DFT results

alpha-cristobalite GeO2 in P41212, neutral O interstitial, 24-atom cell by HSE06@PBE -> calculated largest energy gap near the Fermi level 4.409 eV, calculated electronic gap between occupied and empty levels 4.409 eV [lab value: undoped GeO2 (rutile, P42/mnm): band gap = 4.68 eV]
In3Al2Sb5 in Cm by PET-OMAD-S (machine-learned potential) -> volume 32.3 Å³ per atom
ordered Ge0.25Sn0.375Si0.375 in No. 160 by GFN1-xTB (tight binding) (remark: doubtful: the cell and its end members may not have kept one structure) -> mixing enthalpy with respect to R3m GeSi3 and R3m GeSn3 73.46 meV per atom
Ti2SnN3Br in P4/mmm, neutral N vacancy (6-fold site), 28-atom cell, from the pure elements by GGA-PBEsol -> formation enthalpy 0.83 eV
rubidium palladium nickel sulfide (Rb4Pd3Ni3S8) in No. 5, Al-for-Ni substitution (Al_Ni) (site 3 of 3), 1 out of 6 by r²SCAN -> ΔE_sub -0.27 eV
intermetallic Co2AgCu4 in No. 12, (100)-oriented surface, 15.8 Å thick by GGA-PBE -> magnetic moment 0.48 Bohr magnetons per atom
BaCeO2F2 in No. 160, (11-20)-oriented surface, 4.1 Å thick by HSE03 -> conduction band minimum below the vacuum level 2.31 eV
barium calcium sulfide (BaCa2S3) in No. 164, (11-20)-oriented surface, 8.3 Å thick by GGA-PBEsol -> mean NN distance 2.770 Å, film thickness measured between the outermost atomic centers 6.611 Å, separation of the closest pair of atoms 2.695 Å
rock-salt MgSe by HSE06@PBE -> calculated energy band gap 2.71 eV [lab value: MgSe (zinc blende, F-43m): band gap = 4.05 eV (300 K)]
Cu, (001) film, about 11 Å thick, with Co for the outermost Cu by GGA-PBE -> magnetic moment 0.61 Bohr magnetons per atom
Bi2Sb2SeTe5 in No. 8, neutral missing Bi atom (v_Bi) (site 2 of 2), periodic cell with 30 atoms by LDA (remark: doubtful) -> net magnetic moment of the simulation cell (spin only) 0.972 Bohr magnetons
Co in No. 225, (001)-oriented surface, 3.5 Å thick by r²SCAN (remark: doubtful: it includes the strain energy of another functional's geometry) -> surface energy σ 2.50 J/m² [lab value: Co (Fm-3m): mean surface energy = 2.282 J/m² (high temperature, near melting point)]